Simulation summary

Task: estimate the r2SCAN result for antiperovskite Mn4N [Pm-3m].
Answer: site-resolved magnetic moment (N) -0.08 Bohr magnetons

Q: What does r2SCAN give for L12 Ni3Pt [Pm-3m]?
A: The site-resolved magnetic moment (Ni) is 0.90 Bohr magnetons and the site-resolved magnetic moment (Pt) is 0.36 Bohr magnetons.